{"formula": "hexagonal Ba2SrAu6 intermetallic", "sg": "P6/mmm, hexagonal", "xc": "hybrid DFT (HSE06)", "electronic density of states near the Fermi level (within about 0.2 eV) [states/eV per atom]": 0.274}
{"formula": "tetragonal Ni2AgSi (nickel silver silicide)", "sg": "P4/mmm, tetragonal", "case": "(110) surface, 5.8 Å thick film", "xc": "hybrid DFT (HSE06)", "electronic density of states near the Fermi level (within about 0.2 eV) [states/eV per atom]": 0.314}
{"formula": "trigonal SnTe2 (tin telluride)", "sg": "P-3m1, trigonal", "case": "(10-10) surface, 11.1 Å thick film", "xc": "rev-vdW-DF2", "electronic density of states near the Fermi level (within about 0.2 eV) [states/eV per atom]": 0.844}
{"formula": "trigonal YAlSi2 (yttrium aluminum silicide)", "sg": "P-3m1, trigonal", "case": "(10-11) surface, 10.1 Å thick film", "xc": "r2SCAN+SOC", "electronic density of states near the Fermi level (within about 0.2 eV) [states/eV per atom]": 0.442}
{"formula": "MgScZr2", "sg": "P4mm", "case": "(110) surface, 6.7 Å film", "xc": "DFT (r2SCAN)", "electronic density of states near the Fermi level (within about 0.2 eV) [states/eV per atom]": 1.385}
{"formula": "tetragonal LaRh2P2 (lanthanum rhodium phosphide)", "sg": "P4/nmm, tetragonal", "case": "(100) surface, 8.3 Å thick film", "xc": "r2SCAN+SOC", "electronic density of states near the Fermi level (within about 0.2 eV) [states/eV per atom]": 0.382}
{"formula": "hexagonal CaHgSn intermetallic", "sg": "P6_3mc, hexagonal", "case": "(10-10) surface, 4.2 Å thick film", "xc": "DFT (r2SCAN)", "electronic density of states near the Fermi level (within about 0.2 eV) [states/eV per atom]": 0.383}
{"formula": "FeNiB2", "sg": "P21/m", "xc": "DFT-PBEsol", "electronic density of states near the Fermi level (within about 0.2 eV) [states/eV per atom]": 0.465}
{"formula": "tetragonal Fe2NiGa intermetallic", "sg": "I4/mmm, tetragonal", "case": "(100) surface, 5.2 Å thick film", "xc": "DFT (r2SCAN)", "electronic density of states near the Fermi level (within about 0.2 eV) [states/eV per atom]": 0.799, "spin polarisation near the Fermi level [%]": -58.63, "highest spin magnetic moment among all atomic sites [Bohr magnetons]": 2.943}
{"formula": "orthorhombic InAu2Sb (indium gold antimonide)", "sg": "Pmmn, orthorhombic", "case": "(100) surface, 8.8 Å thick film", "xc": "DFT-PBEsol", "electronic density of states near the Fermi level (within about 0.2 eV) [states/eV per atom]": 0.334}
{"formula": "Pt5In intermetallic", "case": "(010)-oriented film, ~8 Å slab cut parallel to {110} of the cubic parent structure, with Au occupying the outermost Pt sites", "xc": "DFT-PBEsol", "electronic density of states near the Fermi level (within about 0.2 eV) [states/eV per atom]": 0.662}
{"formula": "MoIr3", "sg": "P63/mmc", "case": "(10-10) surface, 14.2 Å film", "xc": "N12", "electronic density of states near the Fermi level (within about 0.2 eV) [states/eV per atom]": 0.809}
{"formula": "GdCu2In intermetallic", "case": "(110)-oriented film, about 9 Å thick, with titanium in place of the outermost gadolinium", "xc": "DFT-PBEsol", "electronic density of states near the Fermi level (within about 0.2 eV) [states/eV per atom]": 0.724, "spin polarisation near the Fermi level [%]": -0.74, "highest spin magnetic moment among all atomic sites [Bohr magnetons]": 6.988}
{"formula": "EuRh2Ge2", "sg": "I4/mmm", "case": "(100) surface, 4.1 Å film", "xc": "HSEsol", "remark": "doubtful", "electronic density of states near the Fermi level (within about 0.2 eV) [states/eV per atom]": 0.401}
{"formula": "monoclinic Ba2Cu2BiS5 (barium copper bismuth sulfide)", "sg": "C2/m, monoclinic", "case": "(010) surface, 4.0 Å thick film", "xc": "hybrid DFT (HSE06)", "electronic density of states near the Fermi level (within about 0.2 eV) [states/eV per atom]": 0.434}
{"formula": "hexagonal Rh3Cu intermetallic", "sg": "P-6m2, hexagonal", "case": "(11-20) surface, 6.7 Å thick film", "xc": "HSE12", "electronic density of states near the Fermi level (within about 0.2 eV) [states/eV per atom]": 0.703}
{"formula": "Mg2Ag3In", "sg": "P-3m1", "case": "(10-10) surface, 4.1 Å film", "xc": "vdW-DF-cx", "electronic density of states near the Fermi level (within about 0.2 eV) [states/eV per atom]": 0.345}
{"formula": "Ca3Al2Si2", "sg": "Immm", "xc": "DFT-PBEsol", "electronic density of states near the Fermi level (within about 0.2 eV) [states/eV per atom]": 0.294}
{"formula": "cubic TaMn2Ge (tantalum manganese germanide)", "sg": "Fm-3m, cubic", "case": "(110) surface, 6.2 Å thick film", "xc": "DFT-PBEsol", "electronic density of states near the Fermi level (within about 0.2 eV) [states/eV per atom]": 0.759, "spin polarisation near the Fermi level [%]": -23.56, "highest spin magnetic moment among all atomic sites [Bohr magnetons]": 2.093}
{"formula": "Sc7Ge2Te2", "sg": "Imm2", "case": "(010) surface, 20.6 Å film", "xc": "BEEF-vdW", "electronic density of states near the Fermi level (within about 0.2 eV) [states/eV per atom]": 1.087}
{"formula": "tetragonal AgCu3 intermetallic", "sg": "P4/mmm, tetragonal", "case": "(110) surface, 7.6 Å thick film", "xc": "DFT-PBEsol", "remark": "doubtful", "electronic density of states near the Fermi level (within about 0.2 eV) [states/eV per atom]": 0.361}
{"formula": "K2NiF4-type Sr2RuO4", "case": "(100) surface, 9.6 Å thick film", "xc": "DFT-PBEsol", "electronic density of states near the Fermi level (within about 0.2 eV) [states/eV per atom]": 0.661}
{"formula": "hexagonal ScAuIn intermetallic", "sg": "P-6m2, hexagonal", "case": "(11-20) surface, 11.6 Å thick film", "xc": "hybrid DFT (HSE06)", "electronic density of states near the Fermi level (within about 0.2 eV) [states/eV per atom]": 0.526}
{"formula": "cubic AgInSn intermetallic", "sg": "F-43m, cubic", "case": "(110) surface, 9.3 Å thick film", "xc": "GAM", "electronic density of states near the Fermi level (within about 0.2 eV) [states/eV per atom]": 0.354}
{"formula": "monoclinic Ag5SnSe6 (silver tin selenide)", "sg": "C2/m, monoclinic", "case": "(010) surface, 5.8 Å thick film", "xc": "DFT-PBEsol", "electronic density of states near the Fermi level (within about 0.2 eV) [states/eV per atom]": 0.550}
{"formula": "Hf4Rh3Zn", "sg": "I4/mmm", "case": "(100) surface, 4.6 Å film", "xc": "DFT (r2SCAN)", "electronic density of states near the Fermi level (within about 0.2 eV) [states/eV per atom]": 0.835}
{"formula": "tetragonal Zr2Co2Sn intermetallic", "sg": "P4/mbm, tetragonal", "case": "(100) surface, 10.6 Å thick film", "xc": "MGGAC", "electronic density of states near the Fermi level (within about 0.2 eV) [states/eV per atom]": 0.679}
{"formula": "monoclinic Mo4ReS9Te", "sg": "Cm, monoclinic", "case": "freestanding sheet, 2 layers thick", "xc": "DFT (r2SCAN)", "electronic density of states near the Fermi level (within about 0.2 eV) [states/eV per atom]": 0.322, "spin polarisation near the Fermi level [%]": 9.98, "highest spin magnetic moment among all atomic sites [Bohr magnetons]": 0.444}
{"formula": "rhombohedral HgSnBi2 intermetallic", "sg": "R-3m, rhombohedral", "case": "(11-20) surface, 4.4 Å thick film", "xc": "DFT-PBEsol", "electronic density of states near the Fermi level (within about 0.2 eV) [states/eV per atom]": 0.174}
{"formula": "Sc5PtNi4", "sg": "P4/mmm", "case": "(101) surface, 9.3 Å film", "xc": "hybrid DFT (HSE06)", "electronic density of states near the Fermi level (within about 0.2 eV) [states/eV per atom]": 0.527}
{"formula": "cubic TiPdCuIn intermetallic", "sg": "F-43m, cubic", "case": "(110) surface, 8.9 Å thick film", "xc": "DFT-PBEsol", "electronic density of states near the Fermi level (within about 0.2 eV) [states/eV per atom]": 0.802}
{"formula": "NbPd2", "case": "(010) film, about 10 Å thick", "xc": "DFT (r2SCAN)", "electronic density of states near the Fermi level (within about 0.2 eV) [states/eV per atom]": 0.821}